Q: What does PBEsol ΔSCF on r2SCAN+rVV10 geometries give for a surface Ni atom (bonded to 4 Si, and to N of the adsorbate; level with the adsorbate-free surface's top heavy atom) beside adsorbed atomic N on bare NiSi(010), in the setting Pnma, whose b is the shortest axis (coverage 0.89 per nm²) (remark: its lab check passed, but had no case like this; the thin slab distorts; the surface is metastable, as it has a lower form)?
A: The core-level Ni 2p3/2 binding-energy shift (relative to the substrate's own line) is -0.95 eV.